Computed values

With r2SCAN+rVV10+SOC, we obtain for Ag4GaPt2Si [P-6m2] an energy of formation of -0.1 eV/atom.
Calculations on At2HY [P6_3/mmc] with rVV10 yield an energy of formation of -1.2 eV/atom.
With BEEF-vdW, we obtain for Cd3Ga3Bi3SeS2 [Cm] an energy of formation of -0.3 eV/atom.
With PBEsol, we obtain for AuBrCa2O2 [R-3m] an energy of formation of -2.1 eV/atom.
Calculations on Ca3Sn [Pm-3m] with LDA (remark: doubtful: it includes the strain energy of another functional's geometry) yield an energy of formation of -0.5 eV/atom.
With PBEsol, we obtain for CaGaTi [P4/nmm] an energy of formation of -0.3 eV/atom.
Calculations on Al2C3InNb6 [Cm] with BEEF-vdW yield an energy of formation of -0.5 eV/atom.
Calculations on AuLaSi2 [R-3m] with AM05 yield an energy of formation of -0.6 eV/atom.